formula	symmetry	case	functional	remark	result	expt.
1T-TiSe2	P-3m1	+1.6% biaxial strain in the (0001) plane, other dimensions held	LDA	without LO-TO splitting	ω_max(Γ) 292 cm-1	-
MgZn5O6	Cm	-0.8% biaxial strain in the (001) plane	rigid-ion Morse (force field)	-	strain-induced change in total energy 0.790 meV atom⁻¹; average in-plane stress (σ_xx + σ_yy)/2 (tensile > 0) -1.358 GPa	-
rock-salt ZrC	Fm-3m	-	optB86b-vdW	-	DOS within ~0.2 eV of E_F 0.152 states/eV per atom; mean carrier speed at the Fermi energy 5.566 10⁵ m/s	-
AlB3N4	Pm, monoclinic	+3.6% shear strain between [100] and [010]	PBE0@PBE	-	theoretical direct band gap 5.712 eV	-
SrYCoO4	Cmcm, orthorhombic	Amm2 order with 78% unlike pairs	PBEsol	-	DOS within ~0.4 eV of E_F 0.373 states/eV per atom; spin polarization near E_F -52.38 %; maximum spin magnetic moment on a single atom 0.761 Bohr magnetons; energy per atom referenced to the I4mm atomic arrangement 43.57 meV atom⁻¹	-
Hg7S5Se2	I-4m2, tetragonal	-	Stillinger-Weber (force field)	-	min. optical phonon freq. at Γ (imag. as negative) 29.12 cm-1	-
Ga3AlO6	R3, rhombohedral	+3% biaxial strain in the (0001) plane	PBE	-	lattice strain perpendicular to the (0001) planes -1.844 %	-
Al2PAs	C2, monoclinic	-	PBE	-	formation energy -0.56 eV/atom	-
InGa2SbAs2	P3m1, trigonal	-	PET-OMAD-S (machine-learned potential)	-	elastic constant C44 23.80 GPa; isotropic Poisson ratio (VRH) 0.279; Vickers hardness H_V from an empirical formula 4.186 GPa; polycrystalline longitudinal sound velocity 4.059 km s⁻¹; polycrystalline transverse sound velocity 2.246 km s⁻¹; Debye characteristic temperature from elastic data 249.9 K	-
Sn2SSe2Te	P3m1, trigonal	-	PBE+D3(BJ)	-	formation energy -0.17 eV/atom	-
W2AlN3	P-6m2	-	SevenNet-0 (machine-learned potential)	-	elastic constant C11 445.5 GPa; elastic constant C12 294.7 GPa; elastic constant C13 96.93 GPa; elastic constant C33 712.9 GPa; elastic constant C44 -71.03 GPa	-
MnFe4Co2Ni3	P4mm, tetragonal	on the lattice of MnFe4Pd2Ni3	PBEsol	-	magnetic moment per atom 1.96 Bohr magnetons per atom	-
Ca3Mn2O7	Cmcm, orthorhombic	-3.6% biaxial strain in the (001) plane	B3LYP	-	magnetic moment per atom 0.50 Bohr magnetons per atom	-
L10 PtZn	-	-1% biaxial strain in the (001) plane	LDA	-	theoretical bandgap 0.00 eV	-
CdPbSSe	R3m	-	PBE	-	V/N 32.3 Å3/atom	-
Mn3Co2Ni	P-3m1, trigonal	-	r2SCAN	doubtful: it includes the strain energy of another functional's geometry	formation energy -0.23 eV/atom	-
Ga5AlAs6	R3	+3.6% biaxial strain in the (0001) plane, other dimensions held	PBE	-	strain-induced change in total energy 28.01 meV atom⁻¹; average in-plane stress (σ_xx + σ_yy)/2 (tensile > 0) 4.764 GPa	-
Nb2Re2Se7Te	Pm, monoclinic	+3% biaxial strain in the (001) plane	revTPSS	-	theoretical bandgap 0.00 eV	-
SnGeO2	P4/nmm, tetragonal	+1% uniaxial strain along [110]	rev-vdW-DF2	-	min. optical phonon freq. at Γ (imag. as negative) -36.21 cm-1	-
Bi3Sb3SeS2Te6	-	two-dimensional (2D) nanosheet, +0.8% biaxial strain in its plane	PBEsol	doubtful	electron affinity (EA) 4.29 eV	-
TiNbO4	I-4m2	-	LDA	doubtful	V/N 11.8 Å3/atom	-
NaH	Fm-3m	+1.2% uniaxial strain along [001]	PBEsol	-	theoretical direct band gap 4.500 eV	-
NbSi2C3	P3m1	-1.2% biaxial strain in the (11-20) plane	r2SCAN	-	cell parameter a 3.143 angstrom; length of lattice vector c 15.91 angstrom; density ρ 4.475 g/cc; avg. NN distance r_NN 1.914 angstrom; minimum distance from C to its nearest neighbors 1.870 angstrom; longest C–neighbour distance in the first coordination sphere 2.144 angstrom	-
BaPtBi	P213, cubic	-	PET-OMat-S (machine-learned potential)	-	polycrystalline longitudinal sound velocity 2.590 km s⁻¹; polycrystalline transverse sound velocity 1.062 km s⁻¹; Debye characteristic temperature from elastic data 111.3 K	-
BiAlO3	R3m, rhombohedral	-	vdW-DF	doubtful: it includes the strain energy of another functional's geometry	formation energy -1.58 eV/atom	-
Ga2CO	R-3m	-	PBEsol	-	DOS within ~0.2 eV of E_F 0.134 states/eV per atom	-
Ba3CdF8	Pm, monoclinic	+2.4% uniaxial strain along [100], other dimensions held	PBEsol	-	strain-induced change in total energy 1.789 meV atom⁻¹; stress along the uniaxial loading direction (positive for tension) 1.924 GPa	-
Gd2Fe15Co2	R-3m, rhombohedral	-	PBE+U	-	theoretical E_CBM − E_VBM over the mesh k-points only (may exceed the true E_g, taken as 0 if below 0.1 eV) 0.00 eV	-
zirconium(IV) sulfide	P42/nmc, tetragonal	-	PBE+D2	doubtful: it includes the strain energy of another functional's geometry	formation energy -1.31 eV/atom	ZrS2 (α, P-3m1): formation enthalpy = -577.39 kJ/mol (298 K)
NbSiC2	P3m1, trigonal	-	SevenNet-l3i5 (machine-learned potential)	without LO-TO splitting	ω_max(Γ) 819 cm-1	-
Y4MnFe3Si4	P-4m2, tetragonal	on the lattice of La4MnFe3Si4	PBEsol	-	magnetic moment per atom 0.18 Bohr magnetons per atom	-
Ge5SiN8	I-4	-4.5% biaxial strain in the (100) plane	optB88-vdW	-	theoretical bandgap 2.43 eV	-